Calculated properties

* In2Zn2Y3 (C2/m): r²SCAN plasma frequency ωp 3.08 eV, Fermi-surface rms average of vF 3.79 ×10⁵ m/s, electrical resistivity times electron MFP 21.8 ×10⁻¹⁶ Ω m², minimum plasma energy ħω_p 2.28 eV, maximum plasma frequency 3.49 eV, resistivity × MFP along the best axis 16.5 ×10⁻¹⁶ Ω m²